| formula | system | functional | remark | infrared intensity per cell for polarization perpendicular to the surface [km/mol] |
|---|---|---|---|---|
| hydroxylated α-cristobalite SiO2(101) (single silanols, 4.9 OH/nm²) | band of the Zn-O stretch of O bonded to Hf and Zn (mixed with the bend of OH bonded to Hf and Si; the lower in wavenumber of 2 such; one mode per cell) at the reacting site after the step Hf-O-H* + ZnEt2 → Hf-O-ZnEt* + C2H6 (earlier: HfCl4 binds at O-H and loses Cl as HCl, then H2O replaces the grafted group's Cl with OH, releasing HCl (three times)), 1.6 nm² supercell | rev-vdW-DF2 | not checked against measurements; the product may have lower forms; less sure, as it couples to atoms that were held | 26 |